First-principles data

When Nb_Ga in monoclinic Ga2O3 (charge +1, spin 1/2, on the Ga site with 6 O at a mean 2.00 Å, about Cs symmetry) is calculated with r2SCAN on HSE06 geometries, the integrated spin density summed over all Ga sites is 0.05 electrons, the integrated spin density summed over all Nb sites is 0.77 electrons and the integrated spin density summed over all O sites is 0.18 electrons. When Ru_Ga in cubic GaP (charge -1, spin 1, about C3v symmetry) is calculated with DD-PBE0 on HSE06 geometries (remark: the ground state is unsure), the integrated spin density summed over all Ga sites is 0.33 electrons, the integrated spin density summed over all P sites is 0.65 electrons and the integrated spin density summed over all Ru sites is 1.02 electrons. When the N_i-P_N complex in wurtzite GaN (charge 0, spin 1/2, about Cs symmetry) is calculated with DD-PBE0 on HSE06 geometries, the integrated spin density summed over all Ga sites is 0.08 electrons, the integrated spin density summed over all N sites is 0.33 electrons and the integrated spin density summed over all P sites is 0.59 electrons.